compound, case, theory, remark, result
bare Si(100) slab with p(2×2) dimer buckling, "Cl atom (bonded to Si of the surface) of reacted SiCl4 (split into Cl3Si (on Si) and Cl (on Si)), areal coverage of 0.85 per square nanometer", HSE06 ΔSCF on r²SCAN+rVV10 geometries, not checked against measurements; other products may be lower, core-level Cl 2p3/2 binding-energy shift (relative to Cl bonded to Si in gaseous SiCl4) -2.79 eV
bare (100) face of TiN, "Cl atom (bonded to Mo) of intact adsorbed MoCl5, areal coverage of 0.86 per square nanometer", RPBE ΔSCF on r²SCAN+rVV10 geometries, "not checked against measurements; may be in another magnetic state; a charge-transfer final state, so the main line may lie higher", "core-level Cl 2p3/2 binding-energy shift (relative to Cl bonded to H in gaseous HCl, after adding the adsorbate-free surface's work function) -7.48 eV"
Ru(0001) with 1 ML of H in fcc sites, "Cl atom (bonded to 3 Ru of the surface) of reacted Cl2 (split into 2 × Cl (on Ru)), areal coverage of 0.99 per square nanometer", r²SCAN ΔSCF on r²SCAN+rVV10 geometries, not checked against measurements; other products may be lower, "core-level Cl 2p3/2 binding-energy shift (relative to Cl bonded to Cl in gaseous Cl2, after adding the adsorbate-free surface's work function) -4.33 eV; initial-state part of the Cl 2p3/2 shift (relative to Cl bonded to Cl in gaseous Cl2, after adding the adsorbate-free surface's work function) -0.36 eV; final-state (screening) part of the Cl 2p3/2 shift (relative to Cl bonded to Cl in gaseous Cl2, after adding the adsorbate-free surface's work function) -3.97 eV"
clean rutile SnO2(110), "Cl atom (bonded to Sn of the surface) of the adsorbed product of the step MoO2Cl2 → MoO2Cl* + Cl*, areal coverage of 0.78 per square nanometer", r²SCAN ΔSCF on r²SCAN+rVV10 geometries, not checked against measurements; the product may have lower forms, core-level Cl 2p3/2 binding-energy shift (relative to Cl bonded to Mo in gaseous MoO2Cl2) -2.36 eV; initial-state part of the Cl 2p3/2 shift (relative to Cl bonded to Mo in gaseous MoO2Cl2) -1.18 eV; final-state (screening) part of the Cl 2p3/2 shift (relative to Cl bonded to Mo in gaseous MoO2Cl2) -1.18 eV
"Mo(110)-(2×1)-O (θ = 1/2, 3-fold hollow sites)", "Cl atom (bonded to 3 Mo of the surface; one of 2 alike) of reacted Si2Cl6 (split into Cl4Si2 (on O) and 2 × Cl (on Mo)), areal coverage of 0.89 per square nanometer", PBEsol ΔSCF on r²SCAN+rVV10 geometries, not checked against measurements; other products may be lower, "core-level Cl 2p3/2 binding-energy shift (relative to Cl bonded to Si in gaseous Si2Cl6, after adding the adsorbate-free surface's work function) -2.31 eV"
pristine (0001) facet of α-phase Al2O3, "Cl atom (bonded to Al of the surface) of reacted NbCl5 (split into Cl4Nb (on Al and O) and Cl (on Al)), areal coverage of 0.73 per square nanometer", r²SCAN ΔSCF on r²SCAN+rVV10 geometries, not checked against measurements; other products may be lower, "core-level Cl 2p3/2 binding-energy shift (relative to Cl bonded to Nb in gaseous NbCl5, the mean over its unlike such atoms) -2.86 eV; initial-state part of the Cl 2p3/2 shift (relative to Cl bonded to Nb in gaseous NbCl5, the mean over its unlike such atoms) -2.66 eV; final-state (screening) part of the Cl 2p3/2 shift (relative to Cl bonded to Nb in gaseous NbCl5, the mean over its unlike such atoms) -0.20 eV"
"OH-terminated m-HfO2(-111) (terminal OH: 2.3 nm⁻², bridging OH: 2.3 nm⁻²)", "Cl atom (bonded to Si, and to Hf of the surface) of intact adsorbed SiMe3Cl, areal coverage of 0.76 per square nanometer", HSE06 ΔSCF on r²SCAN+rVV10 geometries, "not checked against measurements; at best metastable, as a reacted form is lower", core-level Cl 2p3/2 binding-energy shift (relative to Cl bonded to Si in gaseous SiMe3Cl) -0.04 eV
β-Si3N4(10-10) slab terminated by 4.5 NH2 and 4.5 NH per square nanometer of surface, "Cl atom (in Cl3Hf; bonded to Hf) of the adsorbed product of the step N-H* + HfCl4 → N-HfCl3* + HCl, areal coverage of 0.76 per square nanometer", PBEsol ΔSCF on r²SCAN+rVV10 geometries, not checked against measurements; the product may have lower forms, core-level Cl 2p3/2 binding-energy shift (relative to Cl bonded to Hf in gaseous HfCl4) -2.36 eV
"clean, distorted cubic TaN(100) surface", "Cl atom (bonded to Ta of the surface) of reacted SiHCl3 (split into Cl2HSi (on Ta) and Cl (on Ta)), areal coverage of 0.65 per square nanometer", RPBE ΔSCF on r²SCAN+rVV10 geometries, "not checked against measurements; the thin slab distorts; the surface is metastable, as it has a lower form; the slab is probably too thin, so it may be 0.4 eV off; other products may be lower", "core-level Cl 2p3/2 binding-energy shift (relative to Cl bonded to Si in gaseous SiHCl3, after adding the adsorbate-free surface's work function) -4.83 eV"
"fluorinated wurtzite ZnO(10-10), with 11.9 F per nm²", "Cl atom (bonded to 2 Zn of the surface) of reacted HfCl4 (split into Cl3Hf (on F, O and Zn) and Cl (on Zn)), areal coverage of 0.75 per square nanometer", PBEsol ΔSCF on r²SCAN+rVV10 geometries, "not checked against measurements; the surface is metastable, as it has a lower form; other products may be lower", core-level Cl 2p3/2 binding-energy shift (relative to Cl bonded to Hf in gaseous HfCl4) -0.69 eV
amorphous InGaZnO4 with a surface OH density of 6.9 nm⁻², "Cl atom (in AlClHO; bonded to Al) of the adsorbed product of the step O-AlMeCl* + H2O → O-AlCl(OH)* + CH4 (earlier: AlMe2Cl monomer binds at O-H and loses Me as CH4), areal coverage of 0.86 per square nanometer", HSE06 ΔSCF on r²SCAN+rVV10 geometries, "not checked against measurements; one small patch, and a learned potential made the glass; the surface is metastable, as it has a lower form; the product may have lower forms", core-level Cl 2p3/2 binding-energy shift (relative to Cl bonded to Al in gaseous AlMe2Cl) -1.13 eV
"bare, unpassivated (001) surface of the C54 polymorph of TiSi2", "Cl atom (in Cl2HSi; bonded to Si, and to Ti of the surface; one of 2 alike) of reacted SiHCl3 (split into Cl2HSi (on Si and Ti) and Cl (on Ti)), areal coverage of 0.64 per square nanometer", RPBE ΔSCF on r²SCAN+rVV10 geometries, "not checked against measurements; the thin slab distorts; the surface is metastable, as it has a lower form; other products may be lower", "core-level Cl 2p3/2 binding-energy shift (relative to Cl bonded to Si in gaseous SiHCl3, after adding the adsorbate-free surface's work function) -2.71 eV"
bare RuAl(110), "Cl atom (in ClSi; bonded to Si) of reacted SiCl2 (split into ClSi (on Al and Ru) and Cl (on Al and Ru)), coverage 1.00 per nm²", r²SCAN ΔSCF on r²SCAN+rVV10 geometries, not checked against measurements; other products may be lower, "core-level Cl 2p3/2 binding-energy shift (relative to Cl bonded to Si in gaseous SiCl2, after adding the adsorbate-free surface's work function) -2.41 eV; initial-state part of the Cl 2p3/2 shift (relative to Cl bonded to Si in gaseous SiCl2, after adding the adsorbate-free surface's work function) 0.00 eV; final-state (screening) part of the Cl 2p3/2 shift (relative to Cl bonded to Si in gaseous SiCl2, after adding the adsorbate-free surface's work function) -2.41 eV"
amorphous SiO2 with a surface OH density of 4.1 nm⁻², "Cl atom (in AlCl2; bonded to Al; accepting 2 H bonds from O) of the adsorbed product of the step O-H* + AlCl3 → O-AlCl2* + HCl, areal coverage of 0.69 per square nanometer", PBEsol ΔSCF on r²SCAN+rVV10 geometries, "not checked against measurements; one small patch, and a learned potential made the glass; the surface is metastable, as it has a lower form; the product may have lower forms", core-level Cl 2p3/2 binding-energy shift (relative to Cl bonded to Al in gaseous AlCl3) -0.97 eV
adsorbate-free CoSi2(111) cut to expose an intact Si-Co-Si sandwich layer, "Cl atom (bonded to Si and Co of the surface) of reacted MoCl5 (split into Cl3Mo (on Co and Si), Cl (on Co and Si) and Cl (on Si)), areal coverage of 0.91 per square nanometer", RPBE ΔSCF on r²SCAN+rVV10 geometries, not checked against measurements; other products may be lower, "core-level Cl 2p3/2 binding-energy shift (relative to Cl bonded to H in gaseous HCl, after adding the adsorbate-free surface's work function) -3.55 eV"
"p(2×2)-O/Ir(111) (0.25 ML, fcc hollow)", "Cl atom (bonded to Si, and to Ir of the surface; one of 2 alike) of intact adsorbed SiHCl3, areal coverage of 0.98 per square nanometer", PBEsol ΔSCF on r²SCAN+rVV10 geometries, "not checked against measurements; partly dissociated, with a bond stretched by over 18%; at best metastable, as a reacted form is lower", "core-level Cl 2p3/2 binding-energy shift (relative to Cl bonded to Si in gaseous SiHCl3, after adding the adsorbate-free surface's work function) -2.70 eV"
bare Al(111), "Cl atom (bonded to Mo, and to Al of the surface; one of 2 alike) of intact adsorbed MoO2Cl2, coverage 0.91 per nm²", PBEsol ΔSCF on r²SCAN+rVV10 geometries, "not checked against measurements; partly dissociated, with a bond stretched by over 18%; at best metastable, as a reacted form is lower", "core-level Cl 2p3/2 binding-energy shift (relative to Cl bonded to Mo in gaseous MoO2Cl2, after adding the adsorbate-free surface's work function) -3.81 eV"
bare W(110), "Cl atom (in ClMo; bonded to Mo, and to 2 W of the surface) of the adsorbed product of the step MoCl3* → MoCl2* + Cl* (earlier: MoCl5 dissociates at its bond to Cl, then the fragment gives Cl to the face), coverage 0.88 per nm²", RPBE ΔSCF on r²SCAN+rVV10 geometries, "not checked against measurements; one Cl had left the Mo atom beforehand, which the equation doesn't show; the product may have lower forms", "core-level Cl 2p3/2 binding-energy shift (relative to Cl bonded to H in gaseous HCl, after adding the adsorbate-free surface's work function) -3.86 eV"
clean (111) surface of copper, "Cl atom (in Cl3MoO; bonded to Mo, and to Cu of the surface) of reacted MoOCl4 (split into Cl3MoO (on Cu) and Cl (on Cu)), areal coverage of 1.14 per square nanometer", r²SCAN ΔSCF on r²SCAN+rVV10 geometries, not checked against measurements; other products may be lower, "core-level Cl 2p3/2 binding-energy shift (relative to Cl bonded to Mo in gaseous MoOCl4, after adding the adsorbate-free surface's work function) -2.62 eV; initial-state part of the Cl 2p3/2 shift (relative to Cl bonded to Mo in gaseous MoOCl4, after adding the adsorbate-free surface's work function) -0.25 eV; final-state (screening) part of the Cl 2p3/2 shift (relative to Cl bonded to Mo in gaseous MoOCl4, after adding the adsorbate-free surface's work function) -2.37 eV"
"AlN(0001), with NH2 on three in four of the top Al atoms and NH3 on the rest", "Cl atom (bonded to Mo; one of 2 alike) of intact adsorbed MoO2Cl2, coverage 1.00 per nm²", PBEsol ΔSCF on r²SCAN+rVV10 geometries, "not checked against measurements; the slab has an unscreened polarization field; less sure, as electrons probably drifted into a level that the hole pulls down", core-level Cl 2p3/2 binding-energy shift (relative to Cl bonded to Mo in gaseous MoO2Cl2) -3.69 eV